As1 Nb1 in I4₁md, +2% biaxial strain in the (001) plane, other dimensions held by PBEsol → average nearest-neighbor distance ⟨dNN⟩ 2.632 angstrom, shortest As nearest-neighbour distance 2.632 angstrom, largest As–ligand distance in the first coordination shell 2.650 angstrom
As1 B2 N1 in Pmm2, on the lattice of B2NP by PBE+D3(BJ) → average nearest-neighbor distance ⟨dNN⟩ 1.542 angstrom, mean distance between the arsenic site and the 3 closest atoms 1.846 angstrom
Sc4InN5 in R-3m, +3% biaxial strain in the (0001) plane, other dimensions held by PBEsol → average nearest-neighbor distance ⟨dNN⟩ 2.286 angstrom, shortest In nearest-neighbour distance 2.342 angstrom, largest In–ligand distance in the first coordination shell 2.342 angstrom
As2 Nb3 P2 Ta1 in Cm, -2.4% uniaxial strain along [010], other dimensions held by PBE → average nearest-neighbor distance ⟨dNN⟩ 2.541 angstrom, shortest As nearest-neighbour distance 2.591 angstrom, largest As–ligand distance in the first coordination shell 2.631 angstrom
InGaAl2N4 in Cm, +2% biaxial strain in the (001) plane, other dimensions held by PBEsol → average nearest-neighbor distance ⟨dNN⟩ 1.953 angstrom, shortest Al nearest-neighbour distance 1.897 angstrom, largest Al–ligand distance in the first coordination shell 1.994 angstrom
WMoGeSi3 in Cm, +4.5% uniaxial strain along [100], other dimensions held by PBEsol → average nearest-neighbor distance ⟨dNN⟩ 2.616 angstrom, shortest Ge nearest-neighbour distance 2.663 angstrom, largest Ge–ligand distance in the first coordination shell 2.744 angstrom
S1 Se1 W1 in P3̄m1, +2.4% uniaxial strain along [1-100], other dimensions held by PBE+D3(BJ) → average nearest-neighbor distance ⟨dNN⟩ 2.475 angstrom, shortest S nearest-neighbour distance 2.424 angstrom, largest S–ligand distance in the first coordination shell 2.442 angstrom
As1 B1 in F4̄3m, on the lattice of BP by PBEsol → average nearest-neighbor distance ⟨dNN⟩ 1.957 angstrom, mean distance between the arsenic site and the 4 closest atoms 1.957 angstrom
As2 Cl2 Mn1 Mo1 in Cm, +2.4% biaxial strain in the (001) plane, other dimensions held by rev-vdW-DF2 → average nearest-neighbor distance ⟨dNN⟩ 2.460 angstrom, shortest As nearest-neighbour distance 2.396 angstrom, largest As–ligand distance in the first coordination shell 2.617 angstrom
Mo1 S1 Se3 W1 in P3m1, +2% uniaxial strain along [11-20], other dimensions held by PBE+D3(BJ) → average nearest-neighbor distance ⟨dNN⟩ 2.489 angstrom, shortest S nearest-neighbour distance 2.412 angstrom, largest S–ligand distance in the first coordination shell 2.425 angstrom
O4 Ti1 W1 in Cmmm, +2% biaxial strain in the (010) plane, other dimensions held by PBE → average nearest-neighbor distance ⟨dNN⟩ 2.022 angstrom, shortest W nearest-neighbour distance 2.009 angstrom, largest W–ligand distance in the first coordination shell 2.043 angstrom
In1 N7 Sc6 in Immm, +2.25% shear strain between [100] and [001] by LDA → average nearest-neighbor distance ⟨dNN⟩ 2.188 angstrom, shortest Sc nearest-neighbour distance 2.160 angstrom, largest Sc–ligand distance in the first coordination shell 2.279 angstrom
Ba2NbZrO6 in P4/mmm, +2.25% shear strain between [110] and [001] by PBE → average nearest-neighbor distance ⟨dNN⟩ 2.243 angstrom, shortest O nearest-neighbour distance 2.044 angstrom, largest O–ligand distance in the first coordination shell 2.146 angstrom
Hf2 N5 V3 in I4/mmm, on the lattice of Hf2Zr3N5 by PBEsol → average nearest-neighbor distance ⟨dNN⟩ 2.137 angstrom, mean distance between the vanadium site and the 6 closest atoms 2.265 angstrom
S1 Se1 Ti1 in P6₃mc, on the lattice of SnSSe by r²SCAN+D3(BJ) → average nearest-neighbor distance ⟨dNN⟩ 2.527 angstrom, mean distance between the titanium site and the 6 closest atoms 2.553 angstrom
In5GaN6 in Cm, +1.6% uniaxial strain along [001], other dimensions held by LDA → average nearest-neighbor distance ⟨dNN⟩ 2.073 angstrom, shortest N nearest-neighbour distance 1.962 angstrom, largest N–ligand distance in the first coordination shell 2.177 angstrom
Rh1 Ru2 in C2/c, +2.4% uniaxial strain along [001], other dimensions held by r2SCAN → average nearest-neighbor distance ⟨dNN⟩ 2.659 angstrom, shortest Ru nearest-neighbour distance 2.659 angstrom, largest Ru–ligand distance in the first coordination shell 2.727 angstrom
HgMnSSe in P3m1, on the lattice of HgZnSSe by PBEsol → average nearest-neighbor distance ⟨dNN⟩ 2.411 angstrom, mean distance between the manganese site and the 4 closest atoms 2.443 angstrom
Br3 O1 Pa1 in C2/m, +3.6% shear strain between [100] and [010] by r²SCAN+D3(BJ) → average nearest-neighbor distance ⟨dNN⟩ 2.525 angstrom, shortest Pa nearest-neighbour distance 2.181 angstrom, largest Pa–ligand distance in the first coordination shell 2.325 angstrom
ordered AlAs₀.₅Sb₀.₅ in P3m1, +2% uniaxial strain along [1-100], other dimensions held by LDA → average nearest-neighbor distance ⟨dNN⟩ 2.528 angstrom, shortest As nearest-neighbour distance 2.467 angstrom, largest As–ligand distance in the first coordination shell 2.542 angstrom
Ag1 Bi1 Br6 Cs1 K1 in F4̄3m, +2.25% biaxial strain in the (110) plane, other dimensions held by PBEsol → average nearest-neighbor distance ⟨dNN⟩ 3.031 angstrom, shortest K nearest-neighbour distance 3.944 angstrom, largest K–ligand distance in the first coordination shell 4.032 angstrom
Mo1 Nb1 in P4/mmm, on the lattice of MoNi by PBE → average nearest-neighbor distance ⟨dNN⟩ 2.634 angstrom, mean distance between the niobium site and the 12 closest atoms 2.653 angstrom
Mo1 P2 in Cmc2₁, +1.5% shear strain between [100] and [010] by r2SCAN → average nearest-neighbor distance ⟨dNN⟩ 2.259 angstrom, shortest Mo nearest-neighbour distance 2.471 angstrom, largest Mo–ligand distance in the first coordination shell 2.510 angstrom
Al1 Bi1 Fe2 O6 in R3, on the lattice of ScBiFe2O6 by PBEsol → average nearest-neighbor distance ⟨dNN⟩ 1.984 angstrom, mean distance between the aluminum site and the 6 closest atoms 1.972 angstrom